Simulation summary

Calculations on a ZnScInO4(11-20) slab [R3m] (slab thickness = 8.5 Å) with DFT-PBEsol yield a CBM depth below vacuum of 3.50 eV.
Calculations on a neutral Mn-on-Zn antisite defect (Mn_Zn) in tetragonal spinel Mn2ZnO4 (28-atom host supercell) with DFT-PBEsol (remark: not the ground state) yield a total spin moment ms of the cell of 36.94 μB and a largest atomic spin magnetic moment of 3.688 μB.
With DFT (LDA), we obtain for an alpha-PbMgNa2(10-10) slab (slab thickness = 13.4 Å) a work function Φ of 3.00 eV.
With PBE+D3(BJ), we obtain for a neutral Rb vacancy (11-fold site) in Rb3Bi [P63/mmc] (24-atom cell) (remark: doubtful) a D(E) averaged from about 0.4 eV below to about 0.4 eV above EF of 0.362 states/eV per atom.